β-trisilicon tetranitride (P63/m, hexagonal), P_N center, on N bonded to 3 Si at 1.73 Å on average, magnetization 0 μB per cell at charge +2 and 1 μB per cell at charge +1
functional: HSE06
remark: one charge is never the lowest (negative U); such values missed their lab check
emission linewidth at 0 K for electron capture by the +2 charge state: 0.61 eV

monoclinic HfO2 (P21/c), interstitial C, net spin 0 μB at charge 0 and 1 μB at charge -1, in a metastable form at charge -1
functional: HSE06
remark: one charge is never the lowest (negative U); the host also self-traps holes; such values missed their lab check
emission linewidth at 0 K for hole capture by the -1 charge state: 0.59 eV

elemental silicon, Re_i center, spin magnetic moments of 0 and 1 μB in charge states +1 and 0, respectively
functional: HSE06
remark: such values missed their lab check
emission linewidth at 0 K for electron capture by the +1 charge state: 0.06 eV
emission linewidth at 0 K for hole capture by the 0 charge state: 0.06 eV

alpha-quartz silicon(IV) oxide, C_Si center, spin magnetic moments of 1 and 0 μB in charge states -1 and -2, respectively
functional: HSE06
remark: it has rearranged away from the named sites; one charge is never the lowest (negative U); the same atoms are lower as another defect; a lower electronic state was found; such values missed their lab check
emission linewidth at 0 K for hole capture by the -2 charge state: 0.73 eV

zircon-type hafnium(IV) silicate, V_Hf center, spin magnetic moments of 1 and 0 μB in charge states -3 and -4, respectively
functional: DD-r²SCAN
remark: one charge is never the lowest (negative U); such values missed their lab check
emission linewidth at 0 K for electron capture by the -3 charge state: 0.66 eV

zinc-blende SiGe (F-43m), vacancy of Ge, an ordered alloy, net spin 0 μB at charge 0 and 1 μB at charge -1
functional: DD-r²SCAN
remark: the same atoms are lower as another defect; the spin is unsure; such values missed their lab check
emission linewidth at 0 K for electron capture by the 0 charge state: 0.11 eV
emission linewidth at 0 K for hole capture by the -1 charge state: 0.07 eV

germanium, H_i-C_Ge associate, total magnetization (μB): 1 for q = 0, 0 for q = -1, metastable minimum for q = -1
functional: HISS
remark: such values missed their lab check
emission linewidth at 0 K for hole capture by the -1 charge state: 0.16 eV

4H-SiC (P63mc), F on C's site next to a vacancy of Si, on the hexagonal site of Si and the quasi-cubic site of C, net spin 1 μB at charge -2 and 0 μB at charge -3, in a metastable form at charge -3
functional: HISS
remark: such values missed their lab check
emission linewidth at 0 K for hole capture by the -3 charge state: 0.43 eV

gallium mononitride, Re_Ga center, spin magnetic moments of 2 and 1 μB in charge states +2 and +1, respectively
functional: r²SCAN
remark: such values missed their lab check
emission linewidth at 0 K for hole capture by the +1 charge state: 0.36 eV

corundum (aluminum(III) oxide), Ir_i center, total magnetization (μB): 0 for q = +3, 1 for q = +2, metastable minimum for q = +3
functional: r²SCAN
remark: the same atoms are lower as another defect; such values missed their lab check
emission linewidth at 0 K for hole capture by the +2 charge state: 0.81 eV

beta-gallium sesquioxide (C2/m, monoclinic), C_i center, total magnetization (μB): 0 for q = 0, 1 for q = -1, metastable minimum for q = 0
functional: r²SCAN
remark: a lower electronic state was found; one vibration describes it poorly; the host also self-traps holes; such values missed their lab check
emission linewidth at 0 K for hole capture by the -1 charge state: 0.47 eV

indium gallium zinc oxide (P2/m, monoclinic), V_O-Al_Zn associate, ordered cation arrangement, at the O site with 3 In and 1 Zn nearest neighbours, mean distance 2.12 Å, net magnetization 1 μB in charge state +2 and 0 μB in charge state +1, metastable structure in charge state +1
functional: HSE06
remark: one charge is never the lowest (negative U); the pair isn't bound at some charges; such values missed their lab check
emission linewidth at 0 K for hole capture by the +1 charge state: 0.44 eV